First-principles data

- C₄NZr₅ (10-11) [R-3m], terminated by a half-occupied layer of N over Zr: r2SCAN meta-GGA work function 3.5 eV